DFT results

compound	space group	case	method	remark	result
Cd₃Nb₆O₁₁	No. 164	-	r²SCAN+rVV10	-	V/N 12.8 A^3/atom
LiGaTeS	No. 24	-	r²SCAN's bands fitted to HSE06's (with spin-orbit coupling)	-	SOC-included HSE06 gap of the input bands 2.80 eV
SrLaMnSbO₆	No. 7	-	r²SCAN+U	-	B0 143 GPa
Zn₂In₂S₅	No. 160	-	r²SCAN+rVV10	-	B0 63 GPa
C15 HfW₂ (311) surface	No. 227	-	r2SCAN	-	E_vac − EF 4.02 eV
Ti2Si2O7	C2/m	-	r²SCANh	-	E_form -3.13 eV per atom
ordered CdSnAs₁.₅P₀.₅	No. 5	-	HSE06	-	Λ50 at room temperature (phonon BTE, HSE06) 298.3 nm; 4-phonon scattering normalised by total scattering for heat-transporting modes at room temperature (phonon Boltzmann equation, HSE06 hybrid DFT) 15.8 %
La₂Co₂AlC	No. 71	-	r2SCAN	-	V/N 19.2 A^3/atom
Ba₂MgH₆	No. 164	gap: G0W0, wavelength: 589, thickness: 500	r²SCAN with independent particles and G0W0's gap, where absorption reaches 1 per μm	by direct transitions alone, 0.19 eV above the indirect gap	photon energy at which the absorption coefficient reaches 1 μm⁻¹ 5.10 eV
Zr₄CuP	No. 124	-	Meep, on r²SCAN	-	WGP extinction ratio at 193 nm 20.7 dB; wire-grid polarizer transmittance at 193 nm 30 %
Mg₃Ag₂Ga₉ (001) surface	No. 71	-	r2SCAN	-	surface energy per unit area 0.72 J m-2
BaAg₂GeTe₄	No. 23	-	r²SCAN+rVV10	-	V/N 32.0 A^3/atom